DFT results

Formula  Symmetry  System  Theory  Remark  Result
gallium(III) antimonide (GaSb)  No. 119  -  PBE+D3  -  density of states within about 0.4 eV of the Fermi level 0.410 states/eV per atom
B1 aluminium nitride  -  (001) facet, 16.2 Å thick layer  PBE  doubtful: it includes the strain energy of another functional's geometry  surface energy 1.3 J/m2